Formula; Symmetry; Method; Result
Ca3GaGe3; Imm2, no. 44; DFT-r2SCAN; "interband ε2 (3 eV) 17; interband ε2 (5 eV) 7.0"
CaScNi2Al4; Amm2, no. 38; DFT-r2SCAN; "interband ε2 (3 eV) 12; interband ε2 (5 eV) 8.0"
Sr2Rh9B6; P6/mmm, no. 191; DFT-r2SCAN; "interband ε2 (0.5 eV) 9.1; interband ε2 (0.75 eV) 14; interband ε2 (1 eV) 18; interband ε2 (1.25 eV) 26; interband ε2 (1.5 eV) 25; interband ε2 (2 eV) 16"
costibite (CoSbS); -; DFT-r2SCAN; "interband ε2 (0.5 eV) 0.00; interband ε2 (0.75 eV) 0.47; interband ε2 (1 eV) 2.0; interband ε2 (1.25 eV) 6.3; interband ε2 (1.5 eV) 13; interband ε2 (2 eV) 20"
SrHfTiIr2; I-4m2; DFT-r2SCAN; "interband ε2 (0.5 eV) 54; interband ε2 (0.75 eV) 30; interband ε2 (1 eV) 19; interband ε2 (1.25 eV) 17; interband ε2 (1.5 eV) 14; interband ε2 (2 eV) 17"
PtCuZn; Imm2; DFT-r2SCAN; "interband ε2 (3 eV) 11; interband ε2 (5 eV) 6.5"
FeCoAlGe; F-43m, no. 216; DFT-r2SCAN; "interband ε2 (0.5 eV) 26; interband ε2 (0.75 eV) 23; interband ε2 (1 eV) 23; interband ε2 (1.25 eV) 24; interband ε2 (1.5 eV) 27; interband ε2 (2 eV) 20"
Ti5Sn3Si; P63/mcm, no. 193; DFT-r2SCAN; "interband ε2 (0.5 eV) 47; interband ε2 (0.75 eV) 31; interband ε2 (1 eV) 25; interband ε2 (1.25 eV) 29; interband ε2 (1.5 eV) 26; interband ε2 (2 eV) 18"
Ca3PtAu2; Cmmm; DFT-r2SCAN; "interband ε2 (0.5 eV) 12; interband ε2 (0.75 eV) 3.2; interband ε2 (1 eV) 2.4; interband ε2 (1.25 eV) 5.8; interband ε2 (1.5 eV) 15; interband ε2 (2 eV) 14"
B20-type RhGe; -; DFT-r2SCAN; "interband ε2 (3 eV) 13; interband ε2 (5 eV) 12"
AuSn2P; R-3m, no. 166; DFT-r2SCAN; "interband ε2 (0.5 eV) 65; interband ε2 (0.75 eV) 74; interband ε2 (1 eV) 68; interband ε2 (1.25 eV) 54; interband ε2 (1.5 eV) 37; interband ε2 (2 eV) 25"
ZrFe6Ge6; P6/mmm, no. 191; DFT-r2SCAN; "interband ε2 (0.5 eV) 67; interband ε2 (0.75 eV) 51; interband ε2 (1 eV) 45; interband ε2 (1.25 eV) 31; interband ε2 (1.5 eV) 25; interband ε2 (2 eV) 25"
Y3Mg3Ag2Ga; P-62m, no. 189; DFT-r2SCAN; "interband ε2 (3 eV) 7.2; interband ε2 (5 eV) 5.7"
AcRePO; P4/nmm, no. 129; DFT-r2SCAN; "interband ε2 (3 eV) 2.9; interband ε2 (5 eV) 5.3"
Ta8Mn; I4/mmm, no. 139; DFT-r2SCAN; "interband ε2 (3 eV) 16; interband ε2 (5 eV) 14"
Hf3PdPt2Zn2Al; Amm2; DFT-r2SCAN; "interband ε2 (0.5 eV) 52; interband ε2 (0.75 eV) 38; interband ε2 (1 eV) 21; interband ε2 (1.25 eV) 16; interband ε2 (1.5 eV) 18; interband ε2 (2 eV) 26"
PrCu3Ru4O12; Im-3, no. 204; r2SCAN+U; "interband ε2 (3 eV) 6.5; interband ε2 (5 eV) 5.7"
BaAuSb3; P21/m, no. 11; r2SCAN+rVV10; "interband ε2 (0.5 eV) 36; interband ε2 (0.75 eV) 20; interband ε2 (1 eV) 18; interband ε2 (1.25 eV) 22; interband ε2 (1.5 eV) 25; interband ε2 (2 eV) 16"
BaCaPdSi3; Fmmm, no. 69; DFT-r2SCAN; "interband ε2 (3 eV) 13; interband ε2 (5 eV) 5.6"
CaLaCuGe; F-43m, no. 216; DFT-r2SCAN; "interband ε2 (3 eV) 9.7; interband ε2 (5 eV) 6.9"
Mg3PdAl3Si2; P-62m, no. 189; DFT-r2SCAN; "interband ε2 (3 eV) 29; interband ε2 (5 eV) 6.9"
Zr4RuPd; Cmmm, no. 65; DFT-r2SCAN; "interband ε2 (3 eV) 18; interband ε2 (5 eV) 12"
Mg3Pd2Ga4; C2/m, no. 12; DFT-r2SCAN; "interband ε2 (3 eV) 13; interband ε2 (5 eV) 5.3"
ZrIrAl; Amm2; DFT-r2SCAN; "interband ε2 (3 eV) 16; interband ε2 (5 eV) 10"